Computed values

Within PBE0-D3(BJ)//ωB97X-D3(BJ), the gas-phase dissociative ionization e⁻ + SeCl(NEt2) → Se(NEt2) + Cl⁺ + 2 e⁻ (remark: not checked against measurements) is found to have a thermochemical threshold at 0 K of 15.54 eV. The S-Li pair (SN–LiGa) in wurtzite gallium nitride (P6_3mc, no. 186) (charge -1, atom: Ga with 3 N at 1.92 to 1.93 Å and 1 S at 2.22 Å, 2.2 Å from the defect) was studied in HSE06 ΔSCF on r²SCAN geometries (remark: such values missed their lab check, which had only other elements), where its Ga 2p BE shift vs. pristine crystal equals -0.07 eV. A Si atom (bonded to 4 Cl, and to 2 N of the surface) of intact adsorbed SiCl4 on NH2/H-terminated AlN(10-10) (one NH2 on each top-layer Al, one H on each top-layer N) (coverage 1.08 per nm²) was studied in PBEsol ΔSCF on r²SCAN+rVV10 geometries (remark: not checked against measurements), where its shift in Si 2p3/2 core ionisation energy relative to silicon attached to 4 Cl in SiCl4 gas equals -3.51 eV. Within one-shot HSE06 on r²SCAN+rVV10 orbitals and geometries, a freestanding (110)-oriented tetragonal HfO2 (P42/nmc) thin film with a thickness of 8 cation layers (indexed on a 3.6 × 3.6 × 5.2 Å cell, with 2 × (O replaced by 2 F) on each face per 26 Å² cell) (remark: not checked against measurements; the bare film is only metastable; it may have no barrier to the lower form; only metastable) is found to have a formation energy of the F-substituted slab from the clean slab and HF with loss of H2O, per O replaced by 2 F (negative if favourable) of -2.587 eV and an IP − IP_bare (each from the bulk valence band edge and averaged over both faces) of 0.00 eV.